Calculated properties

r2SCAN-D4//ωB97X-D3(BJ) run on fragmentation of gaseous BH₂(OH) into BH₂ and OH⁻ upon electron capture (remark: not checked against measurements) finished: thermochemical threshold energy at 0 K = 4.64 eV
r2SCAN+rVV10 run on a shorted capacitor of tetragonal (P4mm) PbTiO3 (001) between RuO2-ended SrRuO3(001) electrodes, 17 cation planes thick, ending in PbO, at -1% biaxial strain, cubic perovskite SrRuO3 strained to fit the film, abrupt single-domain model (remark: not checked against measurements; sensitive to spin; carriers spilled into the film in r2SCAN+rVV10, so barriers and fields reflect a pinned band edge, not the interface) finished: out-of-plane electric field in the film (negative if it opposes the polarization) = -4.6 MV/cm
optB88-vdW//rev-vdW-DF2 run on dissociation of adsorbed CH₃CH₂OH into adsorbed CH₂CH₂OH and H on Cl-precovered Rh(111) (6.0 Cl atoms per nm²), 1.01 nm² surface supercell (remark: the same calculation in rev-vdW-DF2 missed its lab check on clean surfaces' barriers; any barrier to entering the layer is left out) finished: energy of the transition state relative to the gas-phase reactant = -0.03 eV
RPBE run on Σ65 (11 3 0)[001] symmetric tilt grain boundary in bcc Mo (remark: not checked against measurements) finished: work of separation = 3.98 J/m²
HSE06 ΔSCF on r2SCAN+rVV10 geometries run on bare amorphous InGaZnO4, Mo atom (bonded to 2 O and 2 Cl, and to 2 O of the surface) of intact adsorbed MoO2Cl2, coverage 0.86 per nm² (remark: its lab check passed, but had no case like this; one small patch, and a learned potential made the glass; partly dissociated, with a bond stretched by over 18%; its calibration, in a metal, may not carry over; at best metastable, as a reacted form is lower; less sure, as electrons probably drifted into a level that the hole pulls down; functionals disagree widely; less sure for a transition metal in a compound) finished: core-level Mo 3d5/2 binding energy (from the vacuum level of the adsorbate-free surface, calibrated to one measured line) = 239.57 eV
rev-vdW-DF2//r2SCAN+rVV10 run on a-SiO₂ slab with 4.1 surface OH per nm², reaction [C4H10O3P]* + Ru(dmbd)(CO)3 → [C4H10O3P]Ru(dmbd)(CO)2* + CO (Ru(dmbd)(CO)3 = tricarbonyl(2,3-dimethylbutadiene)ruthenium) at a full inhibitor layer of butylphosphonic acid (bound by BuPO3H2 + OH* → PC4H10O3* + H2O; 3.4 per nm²), less one molecule per cell,, 1.45 nm² surface unit cell (remark: not checked against measurements; one patch of a glass that a learned potential made; the reference layer relaxed to a lower form; the slab has a lower form) finished: reaction energy (from the separated reactants to the adsorbed products) = 0.82 eV, reaction energy (from the separated reactants to the separated products) = 1.02 eV
RPBE + a Boltzmann size-effect model run on Os [P63/mmc], averaged over orientations, single crystal with fully diffuse surfaces (remark: not checked against measurements) finished: square-wire resistivity at 295 K (5 nm wide) = 19.8 μΩ cm, square-wire resistivity at 295 K (10 nm wide) = 13.8 μΩ cm, square-wire resistivity at 295 K (20 nm wide) = 10.8 μΩ cm, square-wire resistivity at 295 K (50 nm wide) = 9.05 μΩ cm
r2SCAN-D4//PBE0-D3(BJ) run on gas-phase reaction In(iPr)3 → In(iPr)2 + iPr (remark: not checked against measurements) finished: bond dissociation enthalpy at 298 K = 181.5 kJ/mol